First-principles data

compound	space group	case	functional	result
α-trigermanium tetranitride	-	Si on the Ge site (site 2 of 2), 1 in 12	PBEsol	lattice constant a 8.200 Å; lattice constant c 5.921 Å; mean distance from the doped site to its 4 nearest neighbours 1.755 Å; change in volume per atom -1.356 %
MgZn3O4	P-43m	-	PBE	lattice constant a 4.615 Å
Si2CGe	P-4m2	B substituting for C, 1 in 8	PBEsol	lattice constant a 3.414 Å; lattice constant c 5.161 Å; mean distance from the doped site to its 4 nearest neighbours 2.039 Å; change in volume per atom 0.984 %
TiHfNO	R3m	F on the O site, 14.3% F	PBEsol	lattice constant a 3.111 Å; lattice constant c 15.26 Å; mean distance from the doped site to its 6 nearest neighbours 2.389 Å; change in volume per atom 1.061 %
RuWN	P4/nmm	-	r2SCAN	lattice constant a 2.815 Å; lattice constant c 8.706 Å; density 14.39 g/cm³; mean distance to the nearest neighbour 2.302 Å; shortest distance between two atoms 2.116 Å
ZrHfCN	Pmn2<sub>1</sub>	-	PBE	lattice constant a 3.221 Å; lattice constant b 5.535 Å; lattice constant c 5.572 Å
ordered Sn<sub>0.25</sub>Si<sub>0.75</sub>C	P3m1	N on the C site (site 3 of 4), 6.25% N	PBEsol	lattice constant a 3.202 Å; lattice constant c 10.49 Å; mean distance from the doped site to its 4 nearest neighbours 1.964 Å; change in volume per atom -0.456 %
MgCd3S4	P21/m	P substituting for S (next to 6 Cd), 1 in 16	PBEsol	lattice constant a 6.538 Å; lattice constant b 3.775 Å; lattice constant c 12.64 Å; mean distance from the doped site to its 6 nearest neighbours 2.677 Å; change in volume per atom 0.033 %